{"compound": "the aqueous oxidation of the Ge-S bond of GeH2(OH)-SGeH3 (a cluster model of GeS2) by Br2", "system": "3 further explicit waters, etchant at 1 mol/L, an alternative to the lowest path found, multistep oxidation", "method": "ωB97M-V/SMD//B3LYP-D4", "remark": "this method missed its lab check; rough, as a constrained structure stands in for a saddle; the vibrations don't confirm a saddle", "largest free energy barrier at 25 °C measured from the reactants or any preceding minimum [kJ/mol]": 31.2}
{"compound": "aqueous cleavage of the Si-C bond of Si(OH)3-CH2NH2 (a cluster model of a low-k film, as made or after a plasma) by acid hydrolysis with H3O⁺", "system": "3 additional explicit water molecules, 1 M etchant, associative pathway, not the lowest path found", "method": "LC-ωPBE-D3(BJ)/SMD//B3LYP-D4", "remark": "this method missed its lab check", "largest free energy barrier at 25 °C measured from the reactants or any preceding minimum [kJ/mol]": 168.9}
{"compound": "the aqueous cleavage of the Si-H bond of Si(SiH3)3-H (a cluster model of silicon) by NH3", "system": "3 further explicit waters, etchant at 1 mol/L, an alternative to the lowest path found, direct path with no adduct", "method": "LC-ωPBE-D3(BJ)/SMD//B3LYP-D4", "remark": "this method missed its lab check", "largest free energy barrier at 25 °C measured from the reactants or any preceding minimum [kJ/mol]": 158.9}
{"compound": "aqueous etch step in which H2O, aided by the F⁻ ion, breaks the Ge-Si bond of the SiGe model cluster GeH2(SiH3)-SiH3", "system": "3 more waters included explicitly, 1 mol dm⁻³ etchant, proceeds directly with no adduct", "method": "LC-ωPBE-D3(BJ)/SMD//B3LYP-D4", "remark": "this method missed its lab check; rough, as its top isn't a saddle; ωB97M-V's barriers for Ge and SiGe are far above those from measured etch rates", "largest free energy barrier at 25 °C measured from the reactants or any preceding minimum [kJ/mol]": 187.3, "log10 k (Eyring, per bond, k in s⁻¹, 25 °C, 1 M etchant)": -20.0}
{"compound": "HF2⁻-induced splitting of the Si–N bond of the water-solvated silicon nitride cluster Si(OH)2F-NHSiH3", "system": "extra explicit waters: 3, etchant: 1 M, mechanism: associative", "method": "LC-ωPBE-D3(BJ)/SMD//B3LYP-D4", "remark": "this method missed its lab check; ωB97M-V's Si-N barriers are far below those from measured etch rates", "largest free energy barrier at 25 °C measured from the reactants or any preceding minimum [kJ/mol]": 40.9, "log10 k (Eyring, per bond, k in s⁻¹, 25 °C, 1 M etchant)": 5.6}
{"compound": "the aqueous cleavage of the Si-O bond of Si(OH)-O at a bridgehead of the cage Si(OSiH2O)3SiH (a cluster model of SiO2) by HF with H3O⁺", "system": "3 further explicit waters, etchant at 1 mol/L, its parts already together, an alternative to the lowest path found, associative path", "method": "r2SCAN-D4/SMD//B3LYP-D4", "remark": "this method missed its lab check", "largest free energy barrier at 25 °C measured from the reactants or any preceding minimum [kJ/mol]": 74.8}
{"compound": "H2SO4-induced splitting of Al(OH)2(H2O)-OAl(OH)2(H2O) (Al2O3 model cluster) at its Al–O bond under aqueous conditions", "system": "microsolvated by 3 additional H2O, c(preassociated etchant) = 1 mol/L, entering ligand first adds to the metal center", "method": "LC-ωPBE-D3(BJ)/SMD//B3LYP-D4", "remark": "this method missed its lab check; the metal has fewer neighbors than in many solids, so may react far more easily than its film; the metal may hold too few waters; ωB97M-V's barriers on metals are below measured ones; forms with a further bridge, which can be much lower, were left out", "largest free energy barrier at 25 °C measured from the reactants or any preceding minimum [kJ/mol]": 65.6, "decadic logarithm of the Eyring–Polanyi rate per bond in s⁻¹ at 25 °C with the pre-formed etchant complex at 1 mol dm⁻³": 1.3}
{"compound": "aqueous cleavage of the Si-Si bond of Si(OH)-Si under the dimer of a nine-atom cage cut from Si(100) and capped with H (a cluster model of silicon) by water", "system": "microsolvated by 3 additional waters, in pure water, direct adduct-free channel", "method": "ωB97M-V/C-PCM//B3LYP-D4", "remark": "this method missed its lab check", "largest free energy barrier at 25 °C measured from the reactants or any preceding minimum [kJ/mol]": 100.6, "log10 of the pseudo-first-order Eyring rate constant per bond in s⁻¹ at 25 °C in pure water": -4.8}
{"compound": "reaction Si(OH)3-SiH3 + HF2⁻ (Si-Si cleavage, aqueous, Si cluster model)", "system": "extra explicit waters: 3, etchant: 1 M, mechanism: associative", "method": "ωB97M-V/SMD//B3LYP-D4", "remark": "this method missed its lab check", "largest free energy barrier at 25 °C measured from the reactants or any preceding minimum [kJ/mol]": 46.7, "log10 k (Eyring, per bond, k in s⁻¹, 25 °C, 1 M etchant)": 4.6, "log k_2 (Eyring, per bond, k_2 in M⁻¹ s⁻¹, 25 °C, infinite dilution)": 4.6}
{"compound": "aqueous cleavage of the Si-O bond of Si(CH2Cl)(OH)2-OSiH3 (a cluster model of a low-k film or a silane's monolayer) by OH⁻", "system": "extra explicit waters: 3, etchant: 1 M, mechanism: associative", "method": "ωB97M-V/C-PCM//B3LYP-D4", "remark": "this method missed its lab check", "largest free energy barrier at 25 °C measured from the reactants or any preceding minimum [kJ/mol]": 51.0, "log10 k (Eyring, per bond, k in s⁻¹, 25 °C, 1 M etchant)": 3.9}
{"compound": "aqueous cleavage of the Ti-N bond of Ti(OOH)(OH)2-NHTi(OH)3 (a cluster model of titanium nitride in peroxide) by HCl", "system": "microsolvated by 3 additional H2O, c(preassociated etchant) = 1 mol/L, entering ligand first adds to the metal center", "method": "r2SCAN-D4/SMD//B3LYP-D4", "remark": "this method missed its lab check; the metal has fewer neighbors than in many solids, so may react far more easily than its film; the metal may hold too few waters; ωB97M-V's barriers on metals are below measured ones; forms with a further bridge, which can be much lower, were left out", "largest free energy barrier at 25 °C measured from the reactants or any preceding minimum [kJ/mol]": 37.1, "decadic logarithm of the Eyring–Polanyi rate per bond in s⁻¹ at 25 °C with the pre-formed etchant complex at 1 mol dm⁻³": 6.3}
{"compound": "the aqueous cleavage of the Si-O bond of SiF3-OSiH3 (a cluster model of SiO2) by OH⁻ with N(CH3)4⁺", "system": "3 further explicit waters, etchant at 1 mol/L, its parts already together, associative path", "method": "r2SCAN-D4/SMD//B3LYP-D4", "remark": "this method missed its lab check", "largest free energy barrier at 25 °C measured from the reactants or any preceding minimum [kJ/mol]": 60.1, "decadic logarithm of the Eyring–Polanyi rate per bond in s⁻¹ at 25 °C with the pre-formed etchant complex at 1 mol dm⁻³": 2.3}
{"compound": "Ge–Ge bond scission by OH⁻ in water for the germanium model cluster Ge(GeH3)F2–GeH3", "system": "extra explicit waters: 3, etchant: 1 M, mechanism: associative", "method": "ωB97M-V/C-PCM//B3LYP-D4", "remark": "this method missed its lab check; ωB97M-V's barriers for Ge and SiGe are far above those from measured etch rates", "largest free energy barrier at 25 °C measured from the reactants or any preceding minimum [kJ/mol]": 97.3, "log10 k (Eyring, per bond, k in s⁻¹, 25 °C, 1 M etchant)": -4.3}
{"compound": "aqueous reaction Ti(OH)3-OSi(OH)3 + HCl (Ti–O cleavage, Ti silicate cluster model)", "system": "microsolvated by 3 additional H2O, c(preassociated etchant) = 1 mol/L, entering ligand first adds to the metal center", "method": "LC-ωPBE-D3(BJ)/SMD//B3LYP-D4", "remark": "this method missed its lab check; the metal has fewer neighbors than in many solids, so may react far more easily than its film; the metal may hold too few waters; ωB97M-V's barriers on metals are below measured ones; forms with a further bridge, which can be much lower, were left out", "largest free energy barrier at 25 °C measured from the reactants or any preceding minimum [kJ/mol]": 44.1, "decadic logarithm of the Eyring–Polanyi rate per bond in s⁻¹ at 25 °C with the pre-formed etchant complex at 1 mol dm⁻³": 5.1}
{"compound": "HF-induced splitting of Si(OSiH3)F2-OSiH3 (SiO2 model cluster) at its Si–O bond under aqueous conditions", "system": "3 additional explicit water molecules, 1 M etchant, associative pathway, not the lowest path found", "method": "PBE0-D3(BJ)/SMD//B3LYP-D4", "remark": "this method missed its lab check", "largest free energy barrier at 25 °C measured from the reactants or any preceding minimum [kJ/mol]": 63.9}
{"compound": "oxidative attack of aqueous H2O2, accompanied by the H3O⁺ ion, on the In–P bond of the In(OH)2(H2O)-PH2 cluster representing InP", "system": "stepwise oxidation by 1 molar preassociated etchant with 3 added explicit waters", "method": "ωB97M-V/C-PCM//B3LYP-D4", "remark": "this method missed its lab check; probably too high, as this functional overestimates saddles with a long O-O bond; the metal has fewer neighbors than in many solids, so may react far more easily than its film; the metal may hold too few waters; ωB97M-V's barriers on metals are below measured ones", "Gibbs energy of activation at 25 °C taken as the largest increase from the reactants or any preceding minimum on or off the reaction path [kJ/mol]": 123.5, "decadic logarithm of the Eyring–Polanyi rate per bond in s⁻¹ at 25 °C with the pre-formed etchant complex at 1 mol dm⁻³": -8.8}
{"compound": "Ge-Ge bond oxidation by HO2⁻ in water (Ge cluster model GeH2(GeH3)-GeH3)", "system": "oxidation by a one-step mechanism, 1 mol dm⁻³ etchant, 3 explicit water molecules added", "method": "ωB97M-V/SMD//B3LYP-D4", "remark": "this method missed its lab check; probably too high, as this functional overestimates saddles with a long O-O bond; ωB97M-V's barriers for Ge and SiGe are far above those from measured etch rates", "largest free energy barrier at 25 °C measured from the reactants or any preceding minimum [kJ/mol]": 120.7, "log10 k (Eyring, per bond, k in s⁻¹, 25 °C, 1 M etchant)": -8.4, "log k_2 (Eyring, per bond, k_2 in M⁻¹ s⁻¹, 25 °C, infinite dilution)": -8.4}
{"compound": "the aqueous cleavage of the Ge-O bond of GeH2(SiH3)-OH (a cluster model of SiGe) by H3PO4", "system": "3 further explicit waters, etchant at 1 mol/L, associative path", "method": "PBE0-D3(BJ)/SMD//B3LYP-D4", "remark": "this method missed its lab check", "largest free energy barrier at 25 °C measured from the reactants or any preceding minimum [kJ/mol]": 44.8, "log10 k (Eyring, per bond, k in s⁻¹, 25 °C, 1 M etchant)": 4.9}
{"compound": "breaking of the Ge-H bond by aqueous OH⁻ in germanium modeled as the cluster Ge(GeH3)3-H", "system": "microsolvated by 3 extra waters, 1 mol/L etchant, direct reaction without forming an adduct, not the most favorable path found", "method": "PBE0-D3(BJ)/SMD//B3LYP-D4", "remark": "this method missed its lab check; ωB97M-V's barriers for Ge and SiGe are far above those from measured etch rates", "largest free energy barrier at 25 °C measured from the reactants or any preceding minimum [kJ/mol]": 127.8}
{"compound": "Br2-induced oxidation in water of the In–P linkage in an InCl2(H2O)–PH2 cluster representing InP", "system": "explicit solvation by 3 extra waters, 1 molar etchant, oxidation in more than one elementary step", "method": "PBE0-D3(BJ)/SMD//B3LYP-D4", "remark": "this method missed its lab check; rough, as its top isn't a saddle; the metal has fewer neighbors than in many solids, so may react far more easily than its film; the metal may hold too few waters; ωB97M-V's barriers on metals are below measured ones", "largest free energy barrier at 25 °C measured from the reactants or any preceding minimum [kJ/mol]": 21.9, "log10 k (Eyring, per bond, k in s⁻¹, 25 °C, 1 M etchant)": 9.0}
{"compound": "aqueous cleavage of the B-O bond of B(OH)2-OPO(OH)2 (a cluster model of borophosphosilicate glass) by water", "system": "associative mechanism, in pure water, 3 extra water molecules treated explicitly", "method": "LC-ωPBE-D3(BJ)/SMD//B3LYP-D4", "remark": "this method missed its lab check", "largest free energy barrier at 25 °C measured from the reactants or any preceding minimum [kJ/mol]": 25.8, "log10 of the pseudo-first-order Eyring rate constant per bond in s⁻¹ at 25 °C in pure water": 8.3}
{"compound": "the aqueous cleavage of the Si-Si bond of Si(AsH2)(SiH3)(OH)-SiH3 (a cluster model of silicon with arsenic) by HF", "system": "3 further explicit waters, etchant at 1 mol/L, associative path", "method": "LC-ωPBE-D3(BJ)/SMD//B3LYP-D4", "remark": "this method missed its lab check", "largest free energy barrier at 25 °C measured from the reactants or any preceding minimum [kJ/mol]": 111.7, "log10 k (Eyring, per bond, k in s⁻¹, 25 °C, 1 M etchant)": -6.8}
{"compound": "aqueous etch step in which acetic acid breaks the Si-O bond of the SiO2 model cluster Si(OSiH3)F2-OSiH3", "system": "extra explicit waters: 3, etchant: 1 M, mechanism: associative", "method": "PBE0-D3(BJ)/SMD//B3LYP-D4", "remark": "this method missed its lab check", "largest free energy barrier at 25 °C measured from the reactants or any preceding minimum [kJ/mol]": 84.3, "log10 k (Eyring, per bond, k in s⁻¹, 25 °C, 1 M etchant)": -2.0}
{"compound": "the aqueous cleavage of the Hf-O bond of Hf(OH)3-OHf(OH)3 (a cluster model of HfO2) by HF2⁻ with NH4⁺", "system": "3 further explicit waters, etchant at 1 mol/L, its parts already together, an alternative to the lowest path found, a path on which the metal first binds the new group", "method": "ωB97M-V/SMD//B3LYP-D4", "remark": "this method missed its lab check; the metal has fewer neighbors than in many solids, so may react far more easily than its film; the metal may hold too few waters; ωB97M-V's barriers on metals are below measured ones; forms with a further bridge, which can be much lower, were left out", "largest free energy barrier at 25 °C measured from the reactants or any preceding minimum [kJ/mol]": 93.9}
{"compound": "the aqueous cleavage of the Si-N bond of Si(NH2)3-N(CH3)SiH3 (a cluster model of SiCN) by HF", "system": "3 further explicit waters, etchant at 1 mol/L, an alternative to the lowest path found, associative path", "method": "PBE0-D3(BJ)/SMD//B3LYP-D4", "remark": "this method missed its lab check; ωB97M-V's Si-N barriers are far below those from measured etch rates", "largest free energy barrier at 25 °C measured from the reactants or any preceding minimum [kJ/mol]": 58.9}
{"compound": "ethylenediamine-assisted hydrolysis of the Si–O bond in Si(OH)3-OSi(OH)3 (SiO2 cluster model) in aqueous solution", "system": "3 additional explicit water molecules, 1 M etchant, associative pathway, not the lowest path found", "method": "r2SCAN-D4/SMD//B3LYP-D4", "remark": "this method missed its lab check", "largest free energy barrier at 25 °C measured from the reactants or any preceding minimum [kJ/mol]": 50.9}
{"compound": "aqueous cleavage of the Si-Si bond of Si(SiH3)(PH2)(OH)-SiH3 (a cluster model of silicon with phosphorus) by HF2⁻", "system": "extra explicit waters: 3, etchant: 1 M, mechanism: associative", "method": "PBE0-D3(BJ)/SMD//B3LYP-D4", "remark": "this method missed its lab check", "largest free energy barrier at 25 °C measured from the reactants or any preceding minimum [kJ/mol]": 80.5, "log10 k (Eyring, per bond, k in s⁻¹, 25 °C, 1 M etchant)": -1.3}
{"compound": "aqueous oxidation of the Si-H bond of Si(AsH2)(SiH3)(OH)-H (a cluster model of silicon with arsenic) by H2O2", "system": "explicit solvation by 3 extra waters, 1 molar etchant, oxidation in more than one elementary step", "method": "ωB97M-V/SMD//B3LYP-D4", "remark": "this method missed its lab check", "largest free energy barrier at 25 °C measured from the reactants or any preceding minimum [kJ/mol]": 126.7, "log10 k (Eyring, per bond, k in s⁻¹, 25 °C, 1 M etchant)": -9.4, "log k_2 (Eyring, per bond, k_2 in M⁻¹ s⁻¹, 25 °C, infinite dilution)": -9.4}
{"compound": "Si–C bond cleavage in the SiC or SiCO cluster model Si(OH)3-CH2SiH3 by NH2O⁻ in aqueous solution", "system": "extra explicit waters: 3, etchant: 1 M, mechanism: associative", "method": "r2SCAN-D4/SMD//B3LYP-D4", "remark": "this method missed its lab check; B3LYP-D4 and ωB97M-V disagree, so the saddle may be misplaced", "largest free energy barrier at 25 °C measured from the reactants or any preceding minimum [kJ/mol]": 126.3, "log10 k (Eyring, per bond, k in s⁻¹, 25 °C, 1 M etchant)": -9.3}
{"compound": "the aqueous cleavage of the Si-O bond of Si(OSiH3)F2-OSiH3 (a cluster model of SiO2) by HCl", "system": "3 further explicit waters, etchant at 1 mol/L, its parts already together, an alternative to the lowest path found, direct path with no adduct", "method": "ωB97M-V/SMD//B3LYP-D4", "remark": "this method missed its lab check", "largest free energy barrier at 25 °C measured from the reactants or any preceding minimum [kJ/mol]": 91.4}
{"compound": "F⁻-mediated splitting of GeH2(SiH3)-OH (SiGe model cluster) at its Ge–O bond under aqueous conditions", "system": "3 additional explicit water molecules, 1 M etchant, associative pathway, not the lowest path found", "method": "ωB97M-V/C-PCM//B3LYP-D4", "remark": "this method missed its lab check; rough, as a constrained structure stands in for a saddle", "largest free energy barrier at 25 °C measured from the reactants or any preceding minimum [kJ/mol]": 90.7}
{"compound": "the aqueous cleavage of the Si-O bond of Si(OH)3-OGe(OH)3 (a cluster model of SiGe's oxide) by water", "system": "3 further explicit waters, in pure water, an alternative to the lowest path found, associative path", "method": "r2SCAN-D4/SMD//B3LYP-D4", "remark": "this method missed its lab check", "largest free energy barrier at 25 °C measured from the reactants or any preceding minimum [kJ/mol]": 67.6}